{"compound": "Sc4In3YN8", "space_group": "Pm", "system": "-0.8% biaxial strain in the (001) plane", "method": "r2SCAN", "remark": "doubtful", "average electron effective mass [m_e]": 0.46}
{"compound": "Ti4C3N", "space_group": "No. 221", "method": "PBEsol", "average DOS within approximately ±0.2 eV of the Fermi level [states/eV per atom]": 0.220}
{"compound": "Sc3In2GaN6", "space_group": "No. 156", "method": "PBEsol", "unit-cell edge length a [Å]": 3.186, "c lattice constant [Å]": 15.50, "ρ_calc [g/cc]": 6.318, "nearest-neighbor distance averaged over all atoms [Å]": 2.234}
{"compound": "MgHg2STe2", "space_group": "P3m1", "method": "r2SCAN", "remark": "without LO-TO splitting", "highest-frequency Γ mode without LO–TO splitting [1/cm]": 352}
{"compound": "Ag6InSn", "space_group": "No. 25", "system": "biaxial ε∥ = +1%, (100) plane", "method": "CHGNet 0.3.0 (machine-learned potential)", "V/N [Å3/atom]": 20.2}
{"compound": "CsHg4As3", "space_group": "No. 123", "method": "SCAN", "average DOS within approximately ±0.2 eV of the Fermi level [states/eV per atom]": 0.319}
{"compound": "MnAlO3", "space_group": "No. 2", "system": "biaxial ε∥ = -1.2%, (001) plane", "method": "PBE", "maximum site-projected spin moment [Bohr magnetons]": 3.507, "strain energy per atom [meV/atom]": 3.556, "mean in-plane normal stress in the tension-positive convention [GPa]": -4.617}
{"compound": "A-type Y2O3", "space_group": "P-3m1", "method": "PBE0@PBE", "calculated energy gap [eV]": 6.72, "experimental value": "Y2O3 (cubic, Ia-3): band gap = 5.6 eV"}
{"compound": "elemental silver (Ag)", "method": "PBEsol", "average DOS within approximately ±0.2 eV of the Fermi level [states/eV per atom]": 0.263, "average Fermi velocity [10⁵ m/s]": 14.21, "melting point [K]": 1201, "experimental value": "melting point = 960.5 °C (fcc, in vacuum or in graphite crucible)"}
{"compound": "TiIr2PtSi4", "space_group": "No. 6", "system": "ε_[010] = -1%, uniaxial", "method": "optB88-vdW", "calculated energy gap [eV]": 0.00}
{"compound": "ordered VS1.5Te0.5", "space_group": "No. 156", "method": "PBE+D3(BJ)", "formation enthalpy [eV atom⁻¹]": -0.80}
{"compound": "Fe2CoAl", "space_group": "P4/mmm", "method": "PBEsol", "unit-cell edge length a [Å]": 2.709, "c lattice constant [Å]": 6.175, "ρ_calc [g/cc]": 7.242, "nearest-neighbor distance averaged over all atoms [Å]": 2.436, "shortest Fe–X distance (X in the first shell) [Å]": 2.411, "distance from iron to the furthest atom in its first coordination sphere [Å]": 2.927}
{"compound": "MoRu", "space_group": "No. 187", "system": "biaxial ε∥ = -1.2%, (0001) plane", "method": "LDA", "average DOS within approximately ±0.2 eV of the Fermi level [states/eV per atom]": 0.825, "average Fermi velocity [10⁵ m/s]": 5.572, "strain energy per atom [meV/atom]": 8.483, "mean in-plane normal stress in the tension-positive convention [GPa]": -8.342}
{"compound": "YFeNi4O8", "space_group": "No. 216", "method": "PBE", "average DOS within approximately ±0.4 eV of the Fermi level [states/eV per atom]": 0.415, "spin polarisation of the electronic states near the Fermi level [%]": 83.23, "maximum site-projected spin moment [Bohr magnetons]": 3.481}
{"compound": "LiPd2Sn", "space_group": "No. 225", "method": "SevenNet-l3i5 (machine-learned potential)", "formation enthalpy [eV atom⁻¹]": -0.65}
{"compound": "Zr2SiGeO8", "space_group": "No. 47", "system": "-1.5% equibiaxial strain in (010), other strain components zero", "method": "HSE06@PBE", "calculated direct gap Eg,dir [eV]": 3.549}
{"compound": "antimony tritelluride (Sb2Te3)", "space_group": "No. 62", "system": "biaxial ε∥ = +1%, (100) plane", "method": "PBE+D3(BJ)", "remark": "doubtful", "directional harmonic mean hole mass ⟨1/mh*⟩⁻¹ [m_e]": 0.631, "experimental value": "unstrained Sb2Te3 (R-3m): hole mass = 0.34 m_e (lower valence band, pocket principal axis m2)"}
{"compound": "fluorite-type cobalt disilicide", "method": "LDA", "average DOS within approximately ±0.2 eV of the Fermi level [states/eV per atom]": 0.332, "average Fermi velocity [10⁵ m/s]": 7.715}
{"compound": "ordered W0.8Mo0.2N", "space_group": "No. 187", "system": "ε_[0001] = -0.5%, uniaxial", "method": "r2SCAN", "V/N [Å3/atom]": 10.2}
{"compound": "BaSnO2", "space_group": "No. 99", "method": "LDA", "c33 [GPa]": 64.54, "c44 [GPa]": 44.13, "Voigt-Reuss-Hill Poisson ratio ν_VRH": 0.296}
{"compound": "AgIn", "space_group": "P-6m2", "system": "+1.5% biaxial strain in the (0001) plane", "method": "PBEsol", "wavenumber of the lowest-lying optical phonon at the Brillouin zone centre (negative if imaginary) [1/cm]": 75.41}
{"compound": "cubic strontium titanium oxide", "space_group": "No. 221", "method": "r²SCAN0", "calculated energy gap [eV]": 4.32, "experimental value": "band gap = 3.2 eV (bulk)"}
{"compound": "CoRu", "space_group": "No. 221", "system": "lattice parameters set to CoFe values", "method": "PBE", "maximum site-projected spin moment [Bohr magnetons]": 1.224}
{"compound": "LaFePS", "space_group": "No. 129", "method": "PBEsol", "formation enthalpy [eV atom⁻¹]": -1.18}